{"compound": "4H-carborundum", "system": "gold on the carbon site, 4H host, defect with net charge +1 on the hexagonal carbon lattice site", "method": "HSE", "remark": "from a small supercell, whose images affect the defect strongly", "distance from Au to Si (the nearest Si) [Å]": 2.23, "stretching force constant between Au and Si (the nearest Si) [eV/Å²]": 17.1, "distance from Au to Si (the 2nd to 4th nearest Si) [Å]": 2.26, "stretching force constant between Au and Si (the 2nd to 4th nearest Si) [eV/Å²]": 12.9}